DFT results

Task: estimate the r2SCANh result for MoPO₄ (P1̄).
Answer: magnetization M 0.00 μB/atom

Task: estimate the DFT (r2SCAN) result for CaMgO₂ (P4/nmm).
Answer: theoretical VBM–CBM gap 3.78 eV

Q: What does DFT (r2SCAN) give for MnCoGe₄(211) surface (I4/m)?
A: The surface energy is 0.88 J m⁻².

Q: What does r2SCAN+rVV10 give for Ba₃Mn₄Zn₄As₄Te₅ (P4̄m2)?
A: The maximum magnetic moment on an individual atom is 3.95 μ_B, the net magnetization is 0.00 T and the energy of the lowest non-ferromagnetic order relative to the ferromagnetic state is -434 meV per magnetic atom.

Task: estimate the G0W0 with the Bethe-Salpeter equation (from r2SCAN) result for CsMgAlF6 (Imma).
Answer: energy of the lowest-lying direct excitonic state at the G₀W₀+BSE level 10.79 eV and theoretical exciton binding energy included in the optical gap 1.50 eV

Task: estimate the DFT (r2SCAN) result for CsFeMoO5 (Pna21).
Answer: volume per atom 17.4 Å3/atom

Task: estimate the DFT (r2SCAN) result for Pb₃Ru₂O₈ (C2).
Answer: G 58 GPa and Young's modulus 145 GPa

Q: What does r2SCAN+U give for Cu₃FeRh₄O₉ (P6̄m2)?
A: The energy of the lowest non-ferromagnetic order relative to the ferromagnetic state is -320 meV per magnetic atom.

Task: estimate the hybrid DFT (HSE06) result for Rb₄KBaMg₈Ga₈(NO)F₄₈·2H₂O (P1).
Answer: theoretical VBM–CBM gap 2.69 eV

Q: What does r2SCAN+U give for LiFe(SO₄)F (P1)?
A: The K_0 is 73 GPa.

Task: estimate the DFT (r2SCAN) result for Mn₂BiSb (Pnma).
Answer: crystallographic density D_x 7.96 g/cc, formation energy ΔE_cp relative to the most competing phases 4 meV/atom, atomization energy per atom 2.96 eV per atom and density of states at the Fermi level 0.42 per eV per atom

Q: What does r2SCAN+U give for Mn7O8(PO4) (I41/acd)?
A: The volume per atom is 10.7 Å3/atom.

Q: What does r2SCAN+U give for FeMoO₄ (I4₁md)?
A: The K_0 is 203 GPa.

Q: What does r2SCAN+rVV10 give for AlTiNS₂ (P3m1)?
A: The volume per atom is 15.3 Å3/atom.

Q: What does r2SCAN+D4 give for ZrIBr (R3m)?
A: The K_0 is 28 GPa.

Task: estimate the DFT (r2SCAN) result for LaCeAl₂O₆ (I4̄2m).
Answer: crystallographic density D_x 6.58 g/cc, formation energy ΔE_cp relative to the most competing phases 3 meV/atom and atomization energy per atom 6.80 eV per atom